1. Heusler MgNi2Sn: GGA-PBEsol (remark: not checked against measurements) specific Sharvin conductance, (001) plane 0.915 ×10¹⁵ S/m², specific Sharvin conductance, (110) plane 0.921 ×10¹⁵ S/m², specific Sharvin conductance, (111) plane 0.940 ×10¹⁵ S/m², mean ballistic G/A, averaged over all planes 0.923 ×10¹⁵ S/m²
2. the gas-phase dissociative electron attachment e⁻ + Ir(N2) → Ir⁻ + N2: CCSD(T)//ωB97X-D3(BJ) (remark: not checked against measurements) 0 K thermochemical limit for the reaction -0.74 eV
3. p(2×2)-O/Ir(111) (0.25 ML, fcc hollow), O atom (bonded to N) of intact adsorbed NO, surface coverage 0.98 nm⁻²: r2SCAN+rVV10 internuclear distance of the oxygen-nitrogen bond 1.15 Å, height above the topmost non-hydrogen atom of the adsorbate-free surface 1.9 Å
4. surface step H2* + Cl* → HCl* + H* over Si-terminated WSi2(112) (tetragonal phase): r2SCAN+rVV10//rev-vdW-DF2 (remark: not checked against measurements) ΔrE for separately adsorbed species 0.74 eV
5. alpha-quartz SiO2, C–S complex (CSi–SO), charge state +1, C1 symmetry: RPBE at r2SCAN's lattice average C–O bond length over 3 bonds to the defect C 1.303 Å
6. gas-phase NH3⁺ formation via e⁻ + HfF4(NH3) → HfF4 + NH3⁺ + 2e⁻: B2GP-PLYP-D3(BJ)//ωB97X-D3(BJ) (remark: not checked against measurements) 0 K thermochemical limit for the reaction 11.11 eV
7. Sr2Pb3 (space group P4/mbm), r2SCAN structure: r2SCAN + Boltzmann transport with a constant relaxation time (remark: this method missed its lab check on Hall coefficients for a constant mean free path) ordinary Hall effect (OHE) coefficient in a weak a-axis magnetic field at 295 K (negative for electrons) 0.036 ×10⁻¹⁰ m³/C, low-field ordinary Hall coeff. (295 K, B ∥ c, n-type negative) 11.2 ×10⁻¹⁰ m³/C, ordinary RH at 295 K (low-field limit, directional average, negative if electron-like) 3.77 ×10⁻¹⁰ m³/C
8. layered hexagonal Al0.67Sc0.33N (layers constrained to be planar) co-doped with 4.17% Be on the cation sublattice and 4.17% O on the anion sublattice, zero pressure, one Al30Sc16Be2N46O2 SQS: HSE06 on r2SCAN+rVV10 geometries (remark: not checked against measurements) highest occupied level relative to that of the wurtzite phase, aligned at the anions 1.24 eV, conduction band edge position relative to the wurtzite conduction band edge, aligned at the anions -0.49 eV
9. gaseous Ir(OAc)3: PBE0-D3(BJ) permanent dipole moment 0.14 D, orbital energy of the HOMO -6.44 eV, calculated E_LUMO − E_HOMO 5.80 eV, zero-point energy (ZPE) 412.9 kJ mol⁻¹, standard molar entropy S°_m(298 K) 514 J/(mol K), harmonic IR peak position of the most intense band 1548 cm⁻¹
10. bare NiAl(110), surface Al atom (bonded to 6 Ni and 4 Al; level with the surface's top heavy atom; one of 8 alike): r2SCAN+rVV10 smallest bonded Al–Ni distance 2.48 Å, largest bonded Al–Ni distance 2.56 Å, smallest bond length d(Al–Al) 2.86 Å, longest Al-Al bond distance 2.91 Å
11. monoclinic HfZrO4 (space group Pc), Al–H complex (Al_Zr–H_i), polar o-phase, Hf/Zr on alternating (001) planes, q = -2, defect point group C1: RPBE at r2SCAN's lattice d(H–Hf) at the defect (96-atom host supercell, 1 k-point) 1.996 Å
12. reaction Ru(CH3)Cp(CO)* → Ru(CH3)(Cp)* + CO* on Ru(0001): harmonic transition-state theory on RPBE//rev-vdW-DF2 log10(kf/s⁻¹) at 200 °C 13.0, log10(kf/s⁻¹) at 300 °C 13.1, log10(kf/s⁻¹) at 400 °C 13.1, log10 of the reverse rate coefficient in s⁻¹ per surface site at 300 °C, for unit coverages of the reacting species 9.1
13. water attack on cluster-modeled GeO2 (Ge(OH)2F-OGe(OH)3) with Ge-O bond rupture in aqueous solution, associative mechanism, in pure water, 3 extra water molecules treated explicitly: r2SCAN-D4/SMD//B3LYP-D4 (remark: this method missed its lab check) Gibbs energy change ΔG for forming the prereaction complex from the separated reactants at 25 °C -6.8 kJ mol⁻¹, ΔG of TS1 for Ge-O bond formation at 25 °C with respect to the separate reactants 7.6 kJ mol⁻¹, free-energy difference at 25 °C (first intermediate, an adduct, minus separated reactants) -7.3 kJ mol⁻¹, G(INT2, adduct) − G(separated reactants) at 25 °C -8.4 kJ mol⁻¹, free energy of the H-transfer transition state TS3 relative to the isolated reactants at 25 °C -7.7 kJ mol⁻¹, Int3 adduct free energy vs. free reactants (25 °C) 0.0 kJ mol⁻¹
14. amorphous InGaZnO4 (cooled at 3 K/ps), O atom (bonded to 1 In and 2 Ga; 3.25 Å from the defect) at an O vacancy (charge 0; the missing O was bonded to 2 In and 1 Zn; nearest metals Zn at 1.6 Å, In at 1.9 Å, In at 1.9 Å, Ga at 3.3 Å and Zn at 3.6 Å): LAK on r2SCAN geometries (remark: such values missed their lab check; a learned potential made the glass) ¹⁷O quadrupole coupling constant (C_Q) 4.72 MHz
15. gas-phase reaction V(NiPr2)4 → V(NHiPr)(NiPr2)3 + propene: r2SCAN-D4//PBE0-D3(BJ) (remark: not checked against measurements) reaction enthalpy ΔHr at T = 298 K 20.1 kJ mol⁻¹
16. gaseous Hf(OH)⁻, triplet, anion of: hydroxohafnium: ωB97X-D3(BJ) (remark: more diffuse functions might bind the anion more; the ion is at best metastable) r(Hf-O) 1.960 Å
17. the aqueous cleavage of the Si-O bond of SiF3-OSi(CH3)3 (a cluster model of a silylated oxide or low-k film) by OH⁻, 3 further explicit waters, etchant at 1 mol/L, associative path: r2SCAN-D4/SMD//B3LYP-D4 (remark: this method missed its lab check; in ωB97M-V/SMD it lies below a neighboring minimum, so is no barrier from that side) Gibbs free energy change at 25 °C on going from the separated reactants to transition state 4 (breaking of the Si-O bond) -13.0 kJ mol⁻¹
18. the gas-phase dissociative electron attachment e⁻ + CH2SH → CH2⁻ + SH, parent molecule: sulfanylmethyl radical: ωB97M-V//ωB97X-D3(BJ) (remark: not checked against measurements) 0 K thermochemical limit for the reaction 3.21 eV
19. amorphous In-Ga oxide (In:Ga = 1:2), Ga atom (bonded to 4 O at 1.81 to 1.93 Å), defect-free, quenched sample 2: r²SCAN (remark: such values missed their lab check; a learned potential made the glass) C_Q(⁷¹Ga) -22.8 MHz, electric-field-gradient (EFG) asymmetry η 0.66
20. antipolar orthorhombic (Pbca) ZrO2 with Ge on 6.25% of the cation sites, with the dopants filling adjacent cation planes in turn, normal to the polar phase's c axis, Zr30Ge2O64 cell at its equilibrium lattice parameters: r2SCAN+rVV10 (remark: not checked against measurements) shortest cell edge in the pseudocubic setting 5.016 Å, median of the three pseudocubic lattice parameters 5.069 Å, longest pseudocubic lattice parameter 5.237 Å
21. CuAu-ordered GaAlAs2 (space group P-4m2), Ru on Ga's site, an ordered alloy: r2SCAN with HSE06 band edges (remark: less sure for a partly filled d or f shell; a charge may not be stable) (−/2−) double acceptor level above the valence band 1.73 eV, (−/2−) double acceptor level below the conduction band 0.11 eV
22. the reaction 3 MoH2Cp2(g) + SiH3CH3(g) → Mo3Si(s) + 31/5 CpH(g) + 12/5 H2(g): CCSD(T) with measured sublimation enthalpies and rev-vdW-DF2's formation energy of the solid change in enthalpy on reaction, ΔH, at 298 K -0.81 eV
23. amorphous In-Ga-Zn oxide (In:Ga:Zn = 1:4:1), hydroxyl's H at interstitial H (charge -1; with two electrons trapped on metals): r²SCAN (remark: such values missed their lab check, which had only other elements; a learned potential made the glass; some sites may ionize in a larger cell; some sites include a lasting rearrangement of the glass; most sites are probably less stable than at charge +1) ²H nuclear quadrupole coupling constant C_Q (mean absolute value, 8 sites) 0.232 MHz, smallest absolute ²H quadrupole coupling constant C_Q among 8 sites 0.200 MHz, maximum magnitude of the ²H quadrupolar coupling constant C_Q over 8 sites 0.296 MHz, 1σ dispersion in the magnitude of C_Q (e²qQ/h) for ²H over 8 sites 0.040 MHz
24. amorphous In-Ga-Zn-O (In:Ga:Zn = 4:2:3), In atom (neighbours O at 2.13, 2.14, 2.18, 2.20, 2.20 and 2.26 Å; nearest metal Ga at 3.04 Å; 3.17 Å from the defect) at interstitial H (charge +1; as a hydroxyl; nearest metals Ga at 2.4 Å, In at 2.7 Å, Ga at 2.8 Å, In at 2.8 Å and In at 2.8 Å): HSE06 ΔSCF on r2SCAN geometries (remark: not checked against measurements; a learned potential made the glass; without the cell's charged background, about 0.2 eV higher per unit of positive charge) XPS chemical shift ΔEb of the In 3d level relative to its mean in the defect-free film -0.43 eV
25. second transition state in the aqueous cleavage of the Si-N bond of Si(OH)3-NH2 (a cluster model of silicon nitride) by H3PO4 with H3O⁺, 3 further explicit waters, etchant at 1 mol/L, its parts already together, associative path; at this point: Si-N breaks and H transfer: ωB97M-V/SMD//B3LYP-D4 Si–N(leaving group) Wiberg bond index 0.06, IAO partial charge of the central Si 1.95 e, IAO charge q(N) of the leaving atom -0.87 e
26. 4H-SiC (space group P63mc), Ga at the Si position (GaSi), lowest-energy structure taken separately for each charge: r²SCAN (remark: not checked against measurements) lowest principal elastic dipole moment at charge -1 and EF = Ev (positive sign: defect expands the lattice) 4.8 eV, elastic dipole P_mid (intermediate eigenvalue, positive for outward expansion of the crystal), charge -1, EF = VBM 4.8 eV, largest principal value of the elastic dipole tensor in charge state -1 with the Fermi level at the VBM (positive for lattice expansion) 8.9 eV
27. one Bi atom on free-standing graphene with a four-atom hole (one C and its three neighbours), where it lands: r2SCAN+rVV10 (remark: this method missed its lab check) magnitude of z relative to the sheet midplane 1.52 Å
28. MgAl2O4 spinel (space group Fd-3m), Co on Mg's site: HSE06 (remark: this method missed its lab check on levels) ZPL (e⁻ capture at q = +1) 5.26 eV, relaxation energy for electron capture in charge state +1 1.20 eV, mean phonon energy of the q → q − 1 electron-capture transition with q = +1 91 meV, Huang–Rhys factor (lower bound) for electron capture in the +1 charge state 13.2, classical barrier height Eb for radiationless electron capture at defect charge +1 3.45 eV, PL band maximum ħω_max for radiative capture of a CBM electron in charge state +1 4.07 eV
29. Si–O bond cleavage in Si(OH)3-OAl(OH)2(H2O) (aluminum silicate cluster model) by OH⁻ in aqueous solution, 3 additional explicit water molecules, 1 M etchant, associative mechanism: PBE0-D3(BJ)/SMD//B3LYP-D4 (remark: this method missed its lab check; the metal has fewer neighbors than in many solids, so may react far more easily than its film; the metal may hold too few waters; forms with a further bridge, which can be much lower, were left out) ΔG‡(25 °C, largest rise from reactants or any earlier minimum) 113.8 kJ mol⁻¹, log10 k (Eyring, per bond, k in s⁻¹, 25 °C, 1 M etchant) -7.1
30. MoBr3 adsorbed on Mo/Si-terminated tetragonal MoSi2(110): rev-vdW-DF2 shortest adsorbate-to-substrate Mo–Si bond distance 2.19 Å, d_min(Mo_ads-Mo_surf) 3.05 Å, shortest adsorbate-to-substrate Br–Mo bond distance 2.74 Å, maximum Mo-Br bond length within the adsorbate 2.59 Å
31. tetragonal LaAuSb2 (space group P4/nmm), crystal structure from r2SCAN: PBEsol + Boltzmann transport with a constant mean free path (remark: not checked against measurements; without dispersion, so weakly bound layers or chains may lie too far apart) three-axis average of the transverse orbital MR at a field-mean free path product of 100 T nm 2.4 %, three-axis average of the transverse orbital MR at a field-mean free path product of 1000 T nm 69 %, orbital contribution to the longitudinal magnetoresistance at Bλ = 100 T nm, averaged over x, y and z 1.3 %, orbital contribution to the longitudinal magnetoresistance at Bλ = 1000 T nm, averaged over x, y and z 17 %
32. zircon-type HfSiO4, As at the O position (AsO): DD-RSH-CAM (remark: an unsure finite-size correction; this method missed its lab check) (5+/3+) transition level above the valence band 3.77 eV, (5+/3+) transition level below the conduction band 5.09 eV